First-principles data

According to r²SCAN, an In atom (bonded to 5 O; to 6 O without the defect; 2.49 Å from the defect) at an O vacancy holding one H (charge -1; as H on metal; the missing O was bonded to 2 In and 2 Ga; nearest metals Ga at 1.8 Å, Ga at 2.3 Å, In at 2.5 Å, Zn at 3.4 Å and In at 3.5 Å) in amorphous InGaZnO4 cooled from the melt at 270 K/ps (remark: not checked against measurements; a learned potential made the glass; the structure isn't a minimum in HSE06; it may ionize in a larger cell; metals trap two of the electrons, and in HSE06 such forms are almost never as stable as charge +1; includes a lasting rearrangement of the glass; without the cell's charged background, about 0.2 eV higher per unit of positive charge; with the core hole its sign may differ) has an initial-state ΔBE(In 1s) vs. the In mean in the defect-free film of 0.29 eV and an initial-state In 1s core-level shift (CLS) from the same atom's binding energy in the pristine structure of -0.04 eV.